Computed values

Compound  Space group  System  Theory  Remark  E$_b$ of the most stable configuration found (E$_b$ > 0 for attraction) [eV]
copper  Fm$\bar{3}$m, No. 225  substitutional Ag-Cl pair (both on Cu sites), 108 atoms in the defect-free supercell  PBEsol on rescaled r2SCAN geometries  the same calculation in r2SCAN missed its lab check on indium's pairs in Cu and Ag  0.082